Within PET-OMAD-S (machine-learned potential), Ga4BN2As3 (R3m) is found to have a frequency of the lowest Γ-point optical mode (negative values denote imaginary frequencies) of -290.8 cm-1.

Within DFT-PBEsol, Ti3W5 (Im-3m) is found to have a frequency of the lowest Γ-point optical mode (negative values denote imaginary frequencies) of 117.7 cm-1.